Calculated properties

Compound  Space group  System  Functional  Frequency of the lowest Γ-point optical mode (negative values denote imaginary frequencies) [cm⁻¹]
Bi2O2Se (bismuth oxyselenide)  I4/mmm  biaxially strained by +3.6% in the (110) plane, cell otherwise fixed  PET-OMAD-S (machine-learned potential)  -50.53
Rb4PCl  P-6m2  -  PET-MAD-S 1.6 (machine-learned potential)  32.69